Within r²SCAN, a neutral In vacancy in AgIn2 (space group Fm-3m) (24-atom cell, In-rich) (remark: doubtful) is found to have a defect formation energy of 1.06 eV.
Within N12, neutral V$_\text{Se}$ (next to 1 Ag and 3 In) in In$_{4}$AgSbSe$_{8}$ (space group R3m) (28-atom cell, from the pure elements) (remark: doubtful: it includes the strain energy of another functional's geometry) is found to have a defect formation energy of 1.85 eV.
Within r2SCAN+D3(BJ)-ATM, neutral H$_\text{i}$ in Nb$_{2}$Te (space group P4/nmm) (24-atom cell, Te-rich) is found to have a defect formation energy of -0.32 eV.
Neutral V$_\text{Zr}$ in Rh$_{6}$NbZr (space group P6$_{3}$/mmc) (48-atom cell, from the pure elements) was studied in PBEsol, where its defect formation energy equals 5.49 eV.
Within PBEsol, neutral Y$_\text{Zn}$ in ZnRu$_{2}$YLa (space group Imm2) (30-atom cell, from the pure elements) is found to have a defect formation energy of 0.44 eV.
Neutral Ru$_\text{La}$ (site 4 of 8) in Ga$_{2}$RuLa$_{4}$ (space group P1) (28-atom cell, from the pure elements) was studied in r²SCAN (remark: doubtful: it includes the strain energy of another functional's geometry), where its defect formation energy equals 1.24 eV.
Neutral V$_\text{Mg}$ (next to 1 Ca, 5 Mg and 4 Rh) in Rh$_{4}$Mg$_{8}$Ca (space group C2/m) (26-atom cell, from the pure elements) was studied in PBEsol, where its defect formation energy equals 0.95 eV.
Neutral V$_\text{C}$ (site 2 of 2) in Si$_{7}$C$_{3}$ (space group I-4m2) (50-atom cell, C-rich) was studied in r²SCAN, where its defect formation energy equals 4.02 eV.
Within HSE06, neutral Cd$_\text{i}$ in Zn$_{3}$Cd$_{4}$MgO$_{8}$ (space group P3m1) (48-atom cell, from the pure elements) (remark: doubtful: it includes the strain energy of another functional's geometry) is found to have a defect formation energy of 3.05 eV.
Neutral V$_\text{Al}$ (site 2 of 5) in Al$_{5}$Ga$_{3}$PAs$_{7}$ (space group Pm) (32-atom cell, from the pure elements) was studied in OFR2 (remark: doubtful: it includes the strain energy of another functional's geometry), where its defect formation energy equals 4.52 eV.
Neutral F$_\text{i}$ in ZrV$_{2}$MgO$_{6}$ (space group R3) (40-atom cell, from the pure elements) was studied in vdW-DF-cx (remark: doubtful: it includes the strain energy of another functional's geometry), where its defect formation energy equals -2.43 eV.
Within r2SCAN+D3(BJ), a neutral O interstitial in YbAgO2 (space group R-3m) (28-atom cell, from the pure elements) (remark: doubtful: it includes the strain energy of another functional's geometry) is found to have a defect formation energy of 0.56 eV.
Neutral Cl$_\text{i}$ in CoLa$_{4}$Cl$_{5}$ (space group C2/m) (30-atom cell, from the pure elements) was studied in PBEsol, where its defect formation energy equals -2.98 eV.
Within PBEsol, neutral V$_\text{Ni}$ in NiO$_{2}$F (space group C222$_{1}$) (32-atom cell, from the pure elements) (remark: doubtful: the cells may be in different spin or electronic states, so their differences needn't come from the stated change) is found to have a defect formation energy of 2.23 eV.
Neutral V$_\text{In}$ (site 5 of 6) in In$_{3}$PSb$_{2}$ (space group P3m1) (36-atom cell, from the pure elements) was studied in PET-OMAD-S (machine-learned potential), where its defect formation energy equals 2.18 eV.
Neutral H$_\text{i}$ in In$_{2}$CdGeO$_{6}$ (space group R3) (40-atom cell, from the pure elements) was studied in PET-OMat-S (machine-learned potential), where its defect formation energy equals 0.22 eV.
Within PBEsol, neutral V$_\text{Se}$ in Cu$_{2}$GeSeTe$_{2}$ (space group Cmc2$_{1}$) (36-atom cell, from the pure elements) (remark: doubtful: it relaxed to a cell whose proportions differ from the given one's by over 8%) is found to have a defect formation energy of 1.42 eV.
Within PBEsol, neutral O$_\text{i}$ in RuTa$_{15}$ (space group Pm-3m) (32-atom cell, Ru-rich) is found to have a defect formation energy of -3.76 eV.
Neutral V$_\text{Li}$ in lithium tetraiodogallate (space group I-4) (48-atom cell, from the pure elements) was studied in r2SCAN+D3(BJ)-ATM (remark: doubtful: it includes the strain energy of another functional's geometry), where its defect formation energy equals 3.75 eV.
A neutral Sn-on-Ti antisite defect (Sn_Ti) in HfTiSnS6 (space group P3m1) (36-atom host supercell, chemical potentials taken from the elemental phases) was studied in rVV10, where its defect formation energy equals 3.00 eV.
Within PBEsol, a neutral Pd interstitial in LaY2Pd9 (space group P4/mmm) (24-atom cell, from the pure elements) is found to have a defect formation energy of 1.84 eV.
Within optB88-vdW, neutral V$_\text{Ga}$ (5-fold site) in SnGa$_{2}$ZnSr (space group Imm2) (25-atom cell, from the pure elements) (remark: doubtful: it includes the strain energy of another functional's geometry) is found to have a defect formation energy of 0.70 eV.
A neutral Nb vacancy in Nb3Pd (space group Pm-3n) (32-atom cell, Nb-rich) was studied in PET-OMAD-S (machine-learned potential), where its defect formation energy equals 2.46 eV.
Neutral As$_\text{P}$ in Ga$_{4}$NPAs$_{2}$ (space group P-4m2) (32-atom cell, from the pure elements) was studied in r2SCAN+D4, where its defect formation energy equals 0.26 eV.
Neutral Os$_\text{Cl}$ in a sheet of OsO$_{2}$Cl$_{2}$ (20-atom cell, from the pure elements) was studied in LDA (remark: doubtful: it includes the strain energy of another functional's geometry), where its defect formation energy equals 4.80 eV.
Neutral Si$_\text{Cu}$ in CuRhScSi$_{2}$ (space group I-4m2) (25-atom cell, from the pure elements) was studied in SevenNet-0 (machine-learned potential), where its defect formation energy equals 0.38 eV.
Within SCAN, a neutral Bi-on-Ta antisite in BiTaO4 (space group Pnc2) (24-atom cell, from the pure elements) (remark: doubtful: it includes the strain energy of another functional's geometry) is found to have a defect formation energy of 8.12 eV.
Neutral V$_\text{Ni}$ (4-fold site) in Ni$_{3}$Pt$_{2}$B$_{2}$ (space group C2/m) (35-atom cell, from the pure elements) was studied in r2SCAN+rVV10 (remark: doubtful: it includes the strain energy of another functional's geometry), where its defect formation energy equals 0.92 eV.
Within LDA, neutral V$_\text{Ir}$ (next to 12 Ir) in Ir$_{3}$Ru (space group P4/mmm) (32-atom cell, Ir-rich) (remark: doubtful: it includes the strain energy of another functional's geometry) is found to have a defect formation energy of 2.95 eV.
Neutral Li$_\text{i}$ in SnV$_{2}$O$_{6}$ (space group P-31m) (27-atom cell, from the pure elements) was studied in r2SCAN+rVV10 (remark: doubtful: it includes the strain energy of another functional's geometry), where its defect formation energy equals -1.66 eV.
A neutral S vacancy in La2Nb2O5S2 (space group I4/mmm) (33-atom cell, from the pure elements) was studied in optB88-vdW (remark: doubtful: it includes the strain energy of another functional's geometry), where its defect formation energy equals 4.28 eV.
Within SevenNet-0 (machine-learned potential), neutral Sb$_\text{Cu}$ in copper(I) hexafluoroantimonate (space group R-3) (32-atom cell, from the pure elements) is found to have a defect formation energy of -1.32 eV.